{"formula": "simple hexagonal graphite (C)", "case": "2D sheet, 1L", "xc": "r²SCAN+rVV10", "mean nearest-neighbour distance [Å]": 1.419, "thickness between the outermost atoms [Å]": 0.000, "a [Å]": 2.457}
{"formula": "TlAlPo2(101) surface", "sg": "I4/mcm", "case": "8.1 Å thick", "xc": "GGA-PBEsol", "mean nearest-neighbour distance [Å]": 2.831, "vertical distance between the film's topmost and bottommost nuclei [Å]": 6.498, "shortest interatomic distance [Å]": 2.570}
{"formula": "TiPt2Zn2(001) surface", "sg": "C2/m", "case": "13.3 Å thick", "xc": "r²SCAN", "mean nearest-neighbour distance [Å]": 2.602, "vertical distance between the film's topmost and bottommost nuclei [Å]": 12.46, "shortest interatomic distance [Å]": 2.548}
{"formula": "NiVO4", "sg": "C2/m", "case": "(001) surface, 12.0 Å film", "xc": "r²SCAN", "mean nearest-neighbour distance [Å]": 1.760, "vertical distance between the film's topmost and bottommost nuclei [Å]": 10.66, "shortest interatomic distance [Å]": 1.622}
{"formula": "CoTe2(110) surface", "sg": "C2/m", "case": "10.0 Å thick", "xc": "r²SCAN", "mean nearest-neighbour distance [Å]": 2.463, "vertical distance between the film's topmost and bottommost nuclei [Å]": 9.633, "shortest interatomic distance [Å]": 2.374}
{"formula": "LiMnIrO6(11-20) surface", "sg": "P312", "case": "7.5 Å thick", "xc": "r²SCAN", "remark": "doubtful", "mean nearest-neighbour distance [Å]": 1.774, "vertical distance between the film's topmost and bottommost nuclei [Å]": 7.703, "shortest interatomic distance [Å]": 1.587}
{"formula": "Zn2Ga2Al3(100) surface", "sg": "C2/m", "case": "5.7 Å thick", "xc": "r²SCAN", "mean nearest-neighbour distance [Å]": 2.645, "vertical distance between the film's topmost and bottommost nuclei [Å]": 4.910, "shortest interatomic distance [Å]": 2.610}
{"formula": "Ir5CuAl4(110) surface", "sg": "P4/mmm", "case": "6.3 Å thick", "xc": "r²SCAN", "mean nearest-neighbour distance [Å]": 2.537, "vertical distance between the film's topmost and bottommost nuclei [Å]": 4.380, "shortest interatomic distance [Å]": 2.482}
{"formula": "AgInSeTe(010) surface", "sg": "Cc", "case": "13.3 Å thick", "xc": "HSE", "mean nearest-neighbour distance [Å]": 2.662, "vertical distance between the film's topmost and bottommost nuclei [Å]": 12.24, "shortest interatomic distance [Å]": 2.576}
{"formula": "Sb6Se4Te5", "sg": "C2/m", "case": "2D sheet, 1L", "xc": "r²SCAN+D3(BJ)", "mean nearest-neighbour distance [Å]": 2.881, "thickness between the outermost atoms [Å]": 7.489, "a [Å]": 4.156, "b-axis lattice constant [Å]": 21.51}
{"formula": "CaAuAl(100) surface", "sg": "P4/nmm", "case": "19.3 Å thick", "xc": "r²SCAN", "mean nearest-neighbour distance [Å]": 2.774, "vertical distance between the film's topmost and bottommost nuclei [Å]": 17.34, "shortest interatomic distance [Å]": 2.538}
{"formula": "ZrTa5C6(010) surface", "sg": "Cmmm", "case": "13.4 Å thick", "xc": "r²SCAN", "mean nearest-neighbour distance [Å]": 2.187, "vertical distance between the film's topmost and bottommost nuclei [Å]": 11.40, "shortest interatomic distance [Å]": 2.079}